a learned potential, quasi-harmonic to first order, on a structure that the potential relaxed and DFT didn't predicts that Sr<sub>7</sub>PtSn<sub>8</sub>O<sub>24</sub> (P4mm) has a thermal expansion coefficient along the c axis at 300 K from a machine-learned potential of 6.4 10⁻⁶/K.

a learned potential, quasi-harmonic to first order, on a structure that the potential relaxed and DFT didn't predicts that TaMo<sub>2</sub>C<sub>3</sub> (P6<sub>3</sub>/mmc) has a thermal expansion coefficient along the c axis at 300 K from a machine-learned potential of 5.1 10⁻⁶/K.

a learned potential, quasi-harmonic to first order, on a structure that the potential relaxed and DFT didn't gives Cd<sub>9</sub>Te<sub>7</sub>Se<sub>2</sub> (P-4m2) a thermal expansion coefficient along the c axis at 300 K from a machine-learned potential of 6.8 10⁻⁶/K.